| Crystal | Space group | System | Theory | E_f [eV atom⁻¹] | observed |
|---|---|---|---|---|---|
| Cs2TlI7 | I4/mmm | - | r2SCAN+rVV10 | -0.78 | - |
| NbNiPt | Ama2 | no spin | r2SCAN meta-GGA | -0.51 | - |
| β-YF3-type LuF3 | - | - | r2SCAN meta-GGA | -4.39 | formation enthalpy = -1680 kJ/mol |
| cubic cesium magnesium iodide CsMgI3 | Pm-3m | - | r2SCAN meta-GGA | -1.43 | - |